Simulation summary

r²SCAN+rVV10 run on Co(0001) with 1.2×10¹⁴ cm⁻² F adsorbed on the terrace, etch step *Co + *F → CoF(g) (the Co is an adatom, and takes F from the terrace), cell area 0.84 nm² finished: r(Co-F) at the TS, bond formed = 2.28 Å, length of the shortest of 3 scissile Co-F bonds in the transition-state geometry = 2.15 Å, length of the longest of 3 scissile Co-F bonds in the transition-state geometry = 4.01 Å, lower bound on the imaginary frequency of the transition state = 62 cm⁻¹